Simulation summary

With LAK, we obtain for Rb5LiSbAs [R3m] a CBM effective mass of 0.18 m_e.
Calculations on wurtzite lithium bromide (under 3 GPa) with r2SCAN meta-GGA yield a direction-averaged hole mass m_h (harmonic mean) of 1.021 m_e.
Calculations on Ag2ZnSnSTe3 [Cm] with N12-SX yield a computed E_g (direct) of 0.409 eV.
Calculations on ZrNi2Si2 [I4/mmm] with DFT (PBEsol) yield a DOS near E_F (about ±0.2 eV) of 0.581 states/eV per atom.